First-principles data

amorphous InGaZnO4 with 6.9 OH per nm², reaction O-ZnMe* + H2O → O-Zn(OH)* + CH4 (co-reactant's ligand exchange; following O-H* + ZnMe2 → O-ZnMe* + CH4; the grafted Zn is bonded to two O of the surface), 1.16 nm² cell / r2SCAN+rVV10 (remark: one patch of a glass that a learned potential made; charges from the smooth valence density) / QTAIM charge on the reacting Zn atom at the transition state: 1.21 e / QTAIM charge on the reacting C atom at the transition state: -0.45 e / QTAIM charge on the reacting O atom at the transition state: -1.29 e / QTAIM charge on the reacting H atom at the transition state: 0.40 e